[DFT (r2SCAN)] ordered Ga₀.₁₂₅Al₀.₈₇₅N (Cm, monoclinic), Na_Al center, ordered compound, not a random alloy, Wyckoff site 2a, 4 × N at d_avg = 1.90 Å: nearest-neighbour distance dNN of Na (neighbour: N), charge -1 = 2.16 Å, off-centre displacement of the Na atom at charge -1 = 0.05 Å, nearest-neighbour distance dNN of Na (neighbour: N), charge -2 = 2.17 Å, off-centre displacement of the Na atom at charge -2 = 0.01 Å
[hybrid DFT (HSE06)] orthorhombic Ta₃N₅, Na_Ta center, Wyckoff 4c, CN = 6 (N), d_avg = 2.08 Å (remark: this charge state isn't settled): nearest-neighbour distance dNN of Na (neighbour: N), charge 0 = 2.20 Å, off-centre displacement of the Na atom at charge 0 = 0.10 Å, nearest-neighbour distance dNN of Na (neighbour: N), charge -4 = 2.18 Å, off-centre displacement of the Na atom at charge -4 = 0.01 Å